Calculated properties

Formula & Symmetry & System & Theory & Remark & Result \\
\hline
NbB$_{2}$ & P6/mmm, No. 191 & interstitial tungsten (W$_{i}$) diffusion & DFT-r2SCAN & - & magnetic moment of W at the transition state 0 μB; relaxation volume at the saddle point 30.4 Å³; d$_{min}$(W-B) at the TS 2.15 Å; d$_{min}$(W-Nb) at the TS 2.56 Å \\
o-HfO$_{2}$ & Pca2$_{1}$, No. 29 & pair made of strontium at the hafnium position and strontium at the hafnium position (SrHf–SrHf), charge 0, spin 1, about C1 symmetry, nucleus: Hf with 7 O at 2.02 to 2.27 Å, 4.01 Å from the atom with the most spin & PBEsol on HSE06 geometries & the electron may be partly the host's own; the isotropic part lacks core polarization & isotropic hyperfine coupling constant of ¹⁷⁷Hf 9.59 MHz; ¹⁷⁷Hf dipolar HFC A$_{dip}$ (A∥ = A$_{iso}$ + 2A_dip) 3.39 MHz \\